{"formula": "ZrTiCN", "sg": "P4mm", "case": "H at the C position (next to 5 Ti and 1 Zr), sublattice concentration 1/8", "xc": "PET-OMat-S (machine-learned potential)", "substitution energy E_sub [eV]": 0.49}
{"formula": "stannite ZnCu2SiTe4", "sg": "I-42m", "case": "Be at the Si position, sublattice concentration 1/5", "xc": "r2SCAN+rVV10", "remark": "doubtful", "substitution energy E_sub [eV]": -0.45}
{"formula": "NiCu3Te2Se2", "sg": "Cmm2", "xc": "PBEsol", "E_f [eV per atom]": -0.08}
{"formula": "V2Ti2SiC2", "sg": "C2/m", "xc": "PBEsol", "remark": "doubtful: the cell and its end members may not have kept one structure", "E_mix (ref. Ti2V2C3 and Ti2V2Si3, both C2/m) [meV/atom]": 176.4}
{"formula": "Ag3Au3Cu", "sg": "Imm2", "xc": "BEEF-vdW", "remark": "doubtful: it includes the strain energy of another functional's geometry", "E_f [eV per atom]": 0.00}
{"formula": "Sn2Hf6Ge", "sg": "P-62m", "case": "(10-10) facet, slab thickness = 6.5 Å", "xc": "PBEsol", "surface energy γ [J m⁻²]": 2.00}
{"formula": "YBiO2I2", "sg": "P4mm", "case": "sheet, 1 layer", "xc": "r2SCAN+D3(BJ)", "remark": "doubtful", "electron affinity (EA) [eV]": 4.18}
{"formula": "Hg4Ag5P8Cl5", "sg": "C2/m", "case": "neutral interstitial Cu atom, 44-site supercell, all Δμ = 0 relative to the elemental phases", "xc": "SevenNet-l3i5 (machine-learned potential)", "energy of formation [eV]": 0.34}
{"formula": "BeK2Rb2As2", "case": "(11-20)-cut slab, ca. 8 Å thick, in the ordered crystal's own setting, outermost Be sites occupied by Fe", "xc": "HISS", "net spin moment [μB/atom]": 0.38}
{"formula": "Al3BP3As", "sg": "Pmm2", "case": "(1 0 0) facet, slab thickness = 9.2 Å", "xc": "PET-OMAD-S (machine-learned potential)", "surface energy γ [J m⁻²]": 0.87}
{"formula": "BaMgBiH", "sg": "P4/nmm", "xc": "HSE06", "computed band gap [eV]": 1.18}
{"formula": "AgWHf", "sg": "P4/nmm", "xc": "HSE06", "density of electronic states g(E) within roughly 0.4 eV on either side of the Fermi level [states/eV per atom]": 0.360}
{"formula": "1T-NbS2", "case": "Se at the S position, Se doping level: 2.78%", "xc": "rVV10", "remark": "doubtful: the cells may differ in a second way, such as a distortion that only some of them made, so their differences needn't come from the stated change", "density of electronic states g(E) within roughly 0.4 eV on either side of the Fermi level [states/eV per atom]": 0.526}
{"formula": "AuPt2Fe", "sg": "R-3m", "case": "(11-20) facet, slab thickness = 8.3 Å", "xc": "PBEsol", "workfunction [eV]": 5.01}
{"formula": "KCO2H", "sg": "Cmcm", "xc": "HLE17", "computed min. direct gap [eV]": 5.447}
{"formula": "ThSi2-type YSi2", "case": "Ti at the Y position, sublattice concentration 1/10", "xc": "HSE06", "substitution energy E_sub [eV]": 2.03}
{"formula": "NiF3", "case": "(11-20)-cut slab, roughly 10 angstroms thick", "xc": "HSE03", "computed band gap [eV]": 1.13}
{"formula": "2H-SiC", "sg": "P6_3mc", "case": "Rh at the Si position, sublattice concentration 1/36", "experiment": "undoped SiC (2H, P63mc): band gap = 3.2 eV", "xc": "HSE06", "remark": "doubtful", "computed largest energy gap near the Fermi level [eV]": 1.627, "total magnetic moment per cell [μ_B]": 0.500, "highest spin moment of any atom [μ_B]": 0.255}
{"formula": "K5H3F2", "sg": "C2/m", "case": "(110) surface, 14.6 Å film", "xc": "PBEsol", "ionization potential (IP) [eV]": 3.45}
{"formula": "SnGa2Sr5", "sg": "Fmmm", "case": "neutral Ga vacancy, periodic cell with 32 atoms", "xc": "LDA", "density of electronic states g(E) within roughly 0.4 eV on either side of the Fermi level [states/eV per atom]": 0.827}
{"formula": "ordered InP0.375As0.625", "sg": "P3m1", "case": "neutral As vacancy (site 2 of 5), 48-site supercell, all Δμ = 0 relative to the elemental phases", "xc": "r2SCAN", "remark": "doubtful", "energy of formation [eV]": 2.70}
{"formula": "La2Zn2CdGa2", "sg": "C2/m", "xc": "optB86b-vdW", "computed band gap [eV]": 0.00}
{"formula": "ordered Y2HfAs2.5P0.5", "sg": "Cm", "xc": "r2SCAN", "volume [Å^3/atom]": 22.4}
{"formula": "PtKRbTe2", "sg": "Imm2", "case": "(1 0 0) facet, slab thickness = 8.0 Å", "xc": "r2SCAN", "mean nearest-neighbour (NN) spacing [Å]": 2.947, "height difference between the highest and lowest nuclei in the film [Å]": 6.706, "shortest interatomic distance d_min [Å]": 2.541}
{"formula": "Cs2Zn2STe2", "sg": "C2/m", "case": "(110) surface, 12.4 Å film", "xc": "PBEsol", "surface energy γ [J m⁻²]": 0.21}
{"formula": "cubic SrTiO3", "sg": "Pm-3m", "case": "Ir substituting for Sr, 1 in 8", "xc": "MACE-MPA-0 (machine-learned potential)", "remark": "doubtful: the cell's symmetry or starting geometry may have kept it from a lower structure", "substitution energy E_sub [eV]": 11.02}
{"formula": "sinoite (Si2N2O)", "case": "Cd at the Si position, sublattice concentration 1/16", "xc": "mBEEF", "computed largest energy gap near the Fermi level [eV]": 4.519, "computed E_gap (HOMO-LUMO) [eV]": 0.290}
{"formula": "W4MoC5", "sg": "P-6m2", "case": "O substituting for C (site 1 of 3), 2.86% O", "xc": "PBEsol", "density of electronic states g(E) within roughly 0.4 eV on either side of the Fermi level [states/eV per atom]": 0.136}
{"formula": "inverse Heusler GaCoMn2", "case": "(1 1 0) facet, slab thickness = 4.0 Å", "xc": "PBEsol+SOC", "net spin moment [μB/atom]": 2.09}
{"formula": "NbTaScYO8", "sg": "P2", "xc": "GW (G₀W₀@PBEsol)", "computed band gap [eV]": 5.48}
{"formula": "Hf5Te4", "sg": "I4/m", "case": "La at the Hf position (13-fold site), La doping level: 20%", "xc": "mBEEF", "density of electronic states g(E) within roughly 0.4 eV on either side of the Fermi level [states/eV per atom]": 0.764}
{"formula": "ordered Mg0.5Hg0.5Se", "sg": "I-42d", "case": "Ga at the Mg position, sublattice concentration 1/10", "xc": "HSE06", "remark": "doubtful: it includes the strain energy of another functional's geometry", "substitution energy E_sub [eV]": 2.17}